WC run on ZnNiCo2Sc4 in No. 166, +4.5% uniaxial strain along [1-100], other dimensions held finished: density of states within about 0.2 eV of the Fermi level = 0.745 states/eV per atom